DFT results

- YAG (yttrium aluminium garnet), rhodium incorporated on the aluminum sublattice, at the 16a Wyckoff position with 6 O nearest neighbours, average distance 1.92 Å: HSE06 no-phonon line energy for electron trapping by the defect in charge state +1 4.46 eV, Franck-Condon shift d_FC for capture of an electron by a center of charge +1 0.86 eV, mean phonon energy E_ph for capture of an electron by the +1 charge state 82 meV, Huang–Rhys factor (lower bound) for electron capture in the +1 charge state 10.5, classical activation energy for non-radiative electron capture by a centre of charge +1 3.77 eV, luminescence band maximum for radiative capture of an electron by the defect with charge +1 3.60 eV
- oxygen vacancy close to the interface between SiO₂ and the polar faces of 4H-SiC (model 3), 5.3 Å from interface 1 on the amorphous SiO₂ side, Si-face (0001) 4H-SiC/SiO₂ interface, bonded to 2 Si atoms: HSE06 (remark: one site in one model; not converged with the cell's size; this method missed its lab check) Fermi level above the 4H-SiC VBM at which charge states +2 and 0 have equal formation energy 1.04 eV, energy of the 4H-SiC CBM above the +2/0 transition level 2.10 eV, (+2/0) charge transition level above the VBM of amorphous SiO₂ 3.71 eV, trap depth below the conduction band of amorphous SiO₂, +2/0 transition 3.76 eV
- monoclinic hafnium(IV) oxide, complex formed by yttrium incorporated on the hafnium sublattice and magnesium incorporated on the hafnium sublattice, charge 0, spin 1/2, about C1 symmetry, nucleus: Hf with 7 O at 2.09 to 2.26 Å, 3.1 Å from the atom with the most spin: PBEsol on HSE06 geometries (remark: the isotropic part lacks core polarization) A_iso(¹⁷⁷Hf) -6.92 MHz, axial part (A∥ − A_iso)/2 of the ¹⁷⁷Hf hyperfine tensor 0.30 MHz
- TiN(100) surface without adsorbates, reaction WCl5 → WCl4* + Cl* (dissociative adsorption), slab model with a 1.16 nm² lateral cell: rev-vdW-DF2//r2SCAN+rVV10 (remark: not checked against measurements; its electronic state is in doubt) energy of adsorption before reaction, with negative values for bound states -5.18 eV, ΔE_rxn from the separated reactants to the product -5.25 eV
- H in-diffusion at Si/Ti-terminated TiSi(210), axes b < c < a, 1.0 H atoms/nm², from its most stable site up to 2.15 Å deep to that 2.15 to 4.3 Å deep: BEEF-vdW on rescaled rev-vdW-DF2 geometries (remark: not checked against measurements) energy barrier for the entire pathway, neglecting zero-point vibrational energy 0.88 eV
- chlorine-passivated Si₀.₅Ge₀.₅(100)-2×1 surface with a single Cl bonded to every dimer atom, etch step (*Ge)(*Si)(*SiCl)GeCl + H(g) → (*Ge)(*SiCl)GeHCl + *Si• (H• breaking the Ge-Si back bond, from the Ge side), at a site with one Ge that starts bonded to Cl at 2.16, Si at 2.41, Si at 2.47 and Ge at 2.44 Å, whose 2.41 Å bond breaks, 1.22 nm² cell: r2SCAN+rVV10 (remark: its k-points omit Γ, so the gap may be too wide; one random arrangement of the alloy) pre-reaction highest occupied energy level of the slab with respect to vacuum -6.30 eV, energy of the lowest unoccupied state of the initial slab, referenced to vacuum -4.82 eV
- interfacial Ti at coincident Ru(0001)/low-quartz SiO₂(0001) (O-terminated), 1 solute per 0.82 nm², 13:4 surface unit cell match, twist angle 13.9°, SiO₂ strain -0.9% and -0.9%: RPBE (remark: not checked against measurements; an idealized interface, with no sites tried inside the SiO2) segregation energy at the most stable site, relative to a substitutional site in bulk Ru (negative = favorable segregation) -2.80 eV
- I loss from SiClI₃* to give SiClI₂* and I* on the Si-terminated (210) facet of HfSi (axis convention b < c < a): RPBE//rev-vdW-DF2 (remark: not checked against measurements; an adsorbate has partly split; a pose with a barely broken bond is lower) ΔE_r (each adsorbed species calculated separately) -1.18 eV
- zinc monoselenide, lead incorporated on the zinc sublattice: HSE06 shortest Pb–Se bond length, q = +2 2.63 Å, lead displacement from the lattice site in the +2 charge state 0.08 Å, shortest Pb–Se bond length, q = +1 2.73 Å, lead displacement from the lattice site in the +1 charge state 0.05 Å, shortest Pb–Se bond length, q = 0 2.77 Å, lead displacement from the lattice site in the 0 charge state 0.25 Å
- the sublimation Fe2(C9H20N3)2(hmds)2(s) → Fe2(C9H20N3)2(hmds)2(g) (C9H20N3 has SMILES CCN(CC)C(=[N-])N(CC)CC), molecular crystal, space group P-1, 2 formula units per primitive cell: r2SCAN-D4//rev-vdW-DF2 (remark: the same calculation in rev-vdW-DF2 missed its lab check on differences between like compounds; the crystal's bond lengths may be wrong, to judge by measurements) energy of sublimation in the static-lattice approximation 163.9 kJ mol⁻¹, estimated sublimation enthalpy ΔH_sub at 298 K (static ΔE_sub − 2RT) 158.9 kJ mol⁻¹, D4 contribution to ΔE_sub (static) 125.0 kJ mol⁻¹
- the reaction SiH2Cl2* → SiH2Cl* + Cl* on Ni-terminated δ-Ni2Si(100) (axes b < a < c) precovered with 2.9 PF3 per nm², 1.05 nm² cell: harmonic transition-state theory on rev-vdW-DF2 (remark: this method missed its lab check on clean surfaces' barriers; the layer rearranges into a higher form than its reference, and a lower one may exist; it may split as it lands; the barrier may be too low, as DFT didn't follow the whole path) 200 °C forward rate constant, log10(k/s⁻¹) 6.9, 300 °C forward rate constant, log10(k/s⁻¹) 7.9, 400 °C forward rate constant, log10(k/s⁻¹) 8.7
- V_O near the SiO₂/Si(110) interface, 3.4 Å from interface 2 in a-SiO₂, coordinated by 2 Si: HISS (remark: one site in one model; the carrier is trapped on other atoms nearby; its rebonding leaves an atom further out short of a bond; the same calculation in HSE06 missed its lab check) effective electron correlation energy, U_eff, of the defect in charge state +1 -1.06 eV
- Ge–O scission in SiGe oxide by F⁻(aq) (cluster model: Ge(OH)F₂-OSiH₃), 3 added explicit waters, c(etchant) = 1 mol/L, associative path instead of the lowest path located: LC-ωPBE-D3(BJ)/SMD//B3LYP-D4 (remark: this method missed its lab check) Gibbs free energy barrier at 25 °C (largest rise from the reactants or any preceding minimum) 34.9 kJ mol⁻¹
- solid Ga₂O₃ (C2/m), etch reaction 1/2 Ga2O3(s) + 3 CH3SH(g) → Ga(SCH3)3(g) + 1.5 H2O(g): HSE06-D3(BJ)//r2SCAN+rVV10 (remark: only r2SCAN+rVV10 has a lab check's verdict) overall energy of reaction per atom etched 0.54 eV
- Cd–S bond oxidation in Cd(OH)(H₂O)₂-SH (CdS cluster model) by aqueous Br₂, multistep oxidation in 1 M etchant with 3 extra explicit solvent waters: LC-ωPBE-D3(BJ)/SMD//B3LYP-D4 (remark: this method missed its lab check; includes the metal's uptake of water; the metal may hold too few waters) Gibbs energy of the fourth transition state relative to the separated reactants (Cd-O forms and Cd-S breaks, 25 °C) -126.8 kJ/mol, G_rel of the product complex (25 °C, reference: infinitely separated reactants) -165.4 kJ mol⁻¹
- MoO₂Br₂(ads) → MoOBr₂(ads) + O(ads) on Mo₃Si(110) (Si termination, I precoverage 5.9 nm⁻²), slab area 1.35 × 10⁻¹⁴ cm² per cell: RPBE//rev-vdW-DF2 (remark: the layer rearranges into a higher form than its reference, and a lower one may exist) E_TS − E(gas-phase reactant) 2.18 eV, ΔE_TS relative to the clean surface (gas-phase reference for both) 2.80 eV